{"compound": "B1 yttrium mononitride", "system": "uniaxial [001] strain of +2%", "method": "PET-OMAD-S (machine-learned potential)", "strain energy Es [meV per atom]": 4.891, "σ_uniaxial (tensile > 0) [GPa]": 5.284}
{"compound": "Ag₃Sc₃Te₂Se₄", "space_group": "C2/m", "system": "under +3.38% shear between [001] and [010]", "method": "r²SCAN", "strain energy Es [meV per atom]": 1.010, "τ [GPa]": 0.410}
{"compound": "Ag₃Ni₂Y₃", "space_group": "P-62m", "system": "-2% equibiaxial strain in (0001)", "method": "PET-OMAD-S (machine-learned potential)", "strain energy Es [meV per atom]": 5.388, "average in-plane stress (tensile positive) [GPa]": -2.299}
{"compound": "NbLi₃S₂Se₂", "space_group": "Cmm2", "system": "+1.6% equibiaxial strain in (100)", "method": "r²SCAN", "strain energy Es [meV per atom]": 0.857, "average in-plane stress (tensile positive) [GPa]": 0.361}